ωB97X-D3(BJ) predicts that the product complex of the gas-phase ligand exchange Ni(CH2CHCH2)Cp + SiH2Cl2 → NiCpCl + SiH2ClCH2CHCH2 (multiplicity: singlet) has an entropy at 298 K and 1 bar relative to the separated reactants of -176.1 J/(mol K) and a total Hirshfeld charge on the first reactant's atoms of 0.25 e. ωB97X-D3(BJ) gives the MoOF$_{4}$···HOSiH$_{2}$OSiH$_{2}$OH reactant complex on the gas-phase pathway to MoO(OSiH$_{2}$OSiH$_{2}$OH)F$_{3}$ + HF (singlet; path: proton relay through the neighboring OH; second reactant: a molecular model of a pair of neighbouring silanols; surface modeled: silica) an entropy at 298 K and 1 bar relative to the separated reactants of -176.4 J/(mol K) and a total Hirshfeld charge on the first reactant's atoms of -0.07 e. ωB97X-D3(BJ) gives the post-reaction complex for the gas-phase ligand metathesis RhCl₃ + AlH₃ → RhHCl₂ + AlH₂Cl (calculated as a singlet) (remark: a ground state's spin is unsure) an entropy at 298 K and 1 bar relative to the separated reactants of -139.6 J/(mol K). ωB97X-D3(BJ) gives an intermediate of the gas-phase ligand exchange MoH2Cp2 + AlCl3 → MoH2CpCl + AlCpCl2 (singlet, with both the reactant and the product bonds) an entropy at 298 K and 1 bar relative to the separated reactants of -174.5 J/(mol K) and a total Hirshfeld charge on the first reactant's atoms of 0.32 e. ωB97X-D3(BJ) gives the pre-reaction complex of the gas-phase protolysis MoOF$_{4}$ + CH$_{3}$OH → MoO(CH$_{3}$O)F$_{3}$ + HF (multiplicity: singlet) an entropy at 298 K and 1 bar relative to the separated reactants of -143.6 J/(mol K) and a total Hirshfeld charge on the first reactant's atoms of -0.17 e. ωB97X-D3(BJ) gives an intermediate of the gas-phase ligand exchange Rh(C2H4)2(acac) + Al(CH3)3 → Rh(C2H4)2(CH3) + Al(acac)(CH3)2 (singlet, with both the old and the new bonds; acac: acetylacetonate) an entropy at 298 K and 1 bar relative to the separated reactants of -190.4 J/(mol K), a Rh-Al distance (additional bond between the two reactants) of 2.69 Å, a Rh-Al Mayer bond order (additional bond between the two reactants) of 0.24 and a total Hirshfeld charge on the first reactant's atoms of 0.17 e. ωB97X-D3(BJ) predicts that the reactant complex of the gas-phase ligand exchange WH2Cp2 + Al(CH3)2Cl → WHCp2Cl + AlH(CH3)2 (singlet) has an entropy at 298 K and 1 bar relative to the separated reactants of -187.6 J/(mol K), a W-Al distance (additional bond between the two reactants) of 2.93 Å, a W-Al Mayer bond order (additional bond between the two reactants) of 0.38, a H-Al distance (additional bond between the two reactants) of 2.19 Å, a H-Al Mayer bond order (additional bond between the two reactants) of 0.12 and a total Hirshfeld charge on the first reactant's atoms of 0.43 e. ωB97X-D3(BJ) gives the Al(CH$_{3}$)$_{3}$···SiCl(OSiH$_{3}$)$_{3}$ reactant complex on the gas-phase pathway to Al(CH$_{3}$)$_{2}$Cl + Si(CH$_{3}$)(OSiH$_{3}$)$_{3}$ (singlet; second reactant: a molecular model of a chloride; surface modeled: silica) an entropy at 298 K and 1 bar relative to the separated reactants of -216.6 J/(mol K), a Al-O distance (additional bond between the two reactants) of 2.06 Å, a Al-O Mayer bond order (additional bond between the two reactants) of 0.33 and a total Hirshfeld charge on the first reactant's atoms of -0.20 e. ωB97X-D3(BJ) predicts that the reactant-complex minimum on the gas-phase potential energy surface for HfCl$_{4}$ + Si(OH)(NH$_{2}$)$_{3}$ → Hf(OSi(NH$_{2}$)$_{3}$)Cl$_{3}$ + HCl (singlet; second reactant: a molecular model of a silanol on nitride; surface modeled: silicon nitride) has an entropy at 298 K and 1 bar relative to the separated reactants of -180.8 J/(mol K), a Hf-N distance (additional bond between the two reactants) of 2.36 Å, a Hf-N Mayer bond order (additional bond between the two reactants) of 0.44 and a total Hirshfeld charge on the first reactant's atoms of -0.43 e. ωB97X-D3(BJ) gives the post-reaction complex of the abstraction NbBr$_{5}$ + CH$_{3}$ → NbBr$_{4}$ + CH$_{3}$Br in the gas phase (spin doublet) an entropy at 298 K and 1 bar relative to the separated reactants of -117.1 J/(mol K), a total Hirshfeld charge on the first reactant's atoms of -0.12 e and a net spin population on the first reactant's atoms of 0.99. ωB97X-D3(BJ) gives the gas-phase Hf(CH$_{3}$O)$_{4}$ + Si$_{2}$H$_{6}$ silylation product complex before separation into Hf(CH$_{3}$O)$_{3}$(SiH$_{3}$) and SiH$_{3}$OCH$_{3}$ (multiplicity: singlet) an entropy at 298 K and 1 bar relative to the separated reactants of -168.1 J/(mol K), a O-Si distance (additional bond between the two reactants) of 1.99 Å, a O-Si Mayer bond order (additional bond between the two reactants) of 0.47 and a total Hirshfeld charge on the first reactant's atoms of 0.21 e. ωB97X-D3(BJ) predicts that the pre-reaction complex of the gas-phase protolysis WO$_{2}$Cl$_{2}$ + CH$_{3}$OH → WO$_{2}$(CH$_{3}$O)Cl + HCl (multiplicity: singlet) has an entropy at 298 K and 1 bar relative to the separated reactants of -157.1 J/(mol K) and a total Hirshfeld charge on the first reactant's atoms of -0.26 e. ωB97X-D3(BJ) predicts that the reactant complex of the gas-phase protolysis SiH3N(CH3)2 + HCOOH → SiH3OCHO + HN(CH3)2 (singlet) has an entropy at 298 K and 1 bar relative to the separated reactants of -159.6 J/(mol K) and a total Hirshfeld charge on the first reactant's atoms of 0.12 e. ωB97X-D3(BJ) gives the reactant complex of the gas-phase insertion MoCl5 + SiCl2 → Mo(SiCl3)Cl4 (doublet) an entropy at 298 K and 1 bar relative to the separated reactants of -176.6 J/(mol K), a Mo-Cl distance (additional bond between the two reactants) of 2.51 Å, a Mo-Cl Mayer bond order (additional bond between the two reactants) of 0.61, a total Hirshfeld charge on the first reactant's atoms of 0.09 e and a net spin population on the first reactant's atoms of 0.96. ωB97X-D3(BJ) predicts that the product complex of the gas-phase reaction Si(OCH3)3(CH2CH2CH3) + Si(O)(OSiH3)3 → Si(OCH2)(OCH3)2(CH2CH2CH3) + Si(OH)(OSiH3)3 (doublet; second reactant: a molecular model of a non-bridging oxygen, which is an Si-O radical; surface modeled: silica) has an entropy at 298 K and 1 bar relative to the separated reactants of -232.7 J/(mol K), a total Hirshfeld charge on the first reactant's atoms of 0.29 e and a net spin population on the first reactant's atoms of 0.97. ωB97X-D3(BJ) gives the pre-reaction complex of the gas-phase insertion SiH$_{3}$CH$_{3}$ + SiH$_{2}$ → CH$_{3}$SiH$_{2}$SiH$_{3}$ (multiplicity: singlet) an entropy at 298 K and 1 bar relative to the separated reactants of -126.4 J/(mol K) and a total Hirshfeld charge on the first reactant's atoms of 0.14 e. ωB97X-D3(BJ) gives the reactant complex of the gas-phase abstraction WH2Cp2 + Cl → WHCp2 + HCl (doublet) an entropy at 298 K and 1 bar relative to the separated reactants of -109.5 J/(mol K), a W-Cl distance (additional bond between the two reactants) of 2.99 Å, a W-Cl Mayer bond order (additional bond between the two reactants) of 0.56, a total Hirshfeld charge on the first reactant's atoms of 0.48 e and a net spin population on the first reactant's atoms of 0.78. ωB97X-D3(BJ) gives an intermediate of the gas-phase abstraction NiCl2 + CH3 → NiCl + CH3Cl (doublet, with both the old and the new bonds) (remark: spin-contaminated) an entropy at 298 K and 1 bar relative to the separated reactants of -117.1 J/(mol K), a total Hirshfeld charge on the first reactant's atoms of -0.19 e and a net spin population on the first reactant's atoms of 1.00. ωB97X-D3(BJ) gives the product-side complex on the gas-phase ligand-exchange pathway from TiF$_{4}$ + AlH(CH$_{3}$)$_{2}$ to TiHF$_{3}$ + Al(CH$_{3}$)$_{2}$F (multiplicity: singlet) an entropy at 298 K and 1 bar relative to the separated reactants of -156.2 J/(mol K), a F-Al distance (additional bond between the two reactants) of 1.85 Å, a F-Al Mayer bond order (additional bond between the two reactants) of 0.52 and a total Hirshfeld charge on the first reactant's atoms of -0.11 e. ωB97X-D3(BJ) predicts that the product complex of the gas-phase ligand exchange Nb((CH3)3CN)(N(CH3)2)3 + AlCl3 → Nb((CH3)3CN)(N(CH3)2)2Cl + Al(N(CH3)2)Cl2 (multiplicity: singlet) has an entropy at 298 K and 1 bar relative to the separated reactants of -218.3 J/(mol K), a N-Al distance (additional bond between the two reactants) of 1.89 Å, a N-Al Mayer bond order (additional bond between the two reactants) of 0.71 and a total Hirshfeld charge on the first reactant's atoms of 0.34 e. ωB97X-D3(BJ) gives the reactant complex of the gas-phase abstraction Ir(EtCp)(cod) + CH3 → Ir(cyclo[C(CHCH3)CHCHCHCH])(cod) + CH4 (doublet; cod: 1,5-cyclooctadiene) an entropy at 298 K and 1 bar relative to the separated reactants of -99.1 J/(mol K), a total Hirshfeld charge on the first reactant's atoms of -0.02 e and a net spin population on the first reactant's atoms of 0.04. ωB97X-D3(BJ) gives the reactant complex of the gas-phase abstraction Rh(Me-amd)(CO)2 + H → Rh(CH3NC(CH3)NCH2)(CO)2 + H2 (doublet; Me-amd: N,N'-dimethylacetamidinate) an entropy at 298 K and 1 bar relative to the separated reactants of -104.9 J/(mol K), a Rh-H distance (additional bond between the two reactants) of 1.63 Å, a Rh-H Mayer bond order (additional bond between the two reactants) of 0.86, a total Hirshfeld charge on the first reactant's atoms of 0.12 e and a net spin population on the first reactant's atoms of 0.81. ωB97X-D3(BJ) predicts that the reactant complex of the gas-phase oxygen transfer Co(CO)2(NO) + N2O → CoO(CO)2(NO) + N2 (multiplicity: singlet) (remark: spin-contaminated) has an entropy at 298 K and 1 bar relative to the separated reactants of -143.4 J/(mol K), a Co-N distance (additional bond between the two reactants) of 2.06 Å, a Co-N Mayer bond order (additional bond between the two reactants) of 0.26, a total Hirshfeld charge on the first reactant's atoms of -0.12 e and a magnitude of the net spin population on the first reactant's atoms of 0.00. ωB97X-D3(BJ) gives the product complex of the gas-phase reaction HfCpCl3 + SiH(OSiH3)3 → Hf(Si(OSiH3)3)Cl3 + CpH (singlet; second reactant: a molecular model of a hydride; surface modeled: silica) an entropy at 298 K and 1 bar relative to the separated reactants of -182.1 J/(mol K), a Hf-O distance (additional bond between the two reactants) of 2.23 Å, a Hf-O Mayer bond order (additional bond between the two reactants) of 0.38 and a total Hirshfeld charge on the first reactant's atoms of 0.08 e.